DFT results

With r2SCAN+U, we obtain for monoclinic Ba2CuSi2O7 an energy of formation of -2.89 eV/atom.
With r2SCAN+U, we obtain for Rb2LiPuBr5 (Cmc21) an energy of formation of -1.91 eV/atom.
With DFT-r2SCAN, we obtain for ZrCo2B2 (I4/mmm) an energy of formation of -0.61 eV/atom.
With r2SCAN+rVV10, we obtain for C19H16F4O (P-1) an energy of formation of -0.23 eV/atom.
Calculations on La6N3S4Br (Pnma) with DFT-r2SCAN yield an energy of formation of -2.23 eV/atom.
With DFT-r2SCAN, we obtain for MnCoGa (I4mm) an energy of formation of -0.26 eV/atom.
Calculations on Cs3La2ScSe6 (C2/m) with r2SCAN+rVV10 yield an energy of formation of -2.00 eV/atom.
With DFT-r2SCAN, we obtain for BaY2Zn3 (P4/mmm) an energy of formation of -0.29 eV/atom.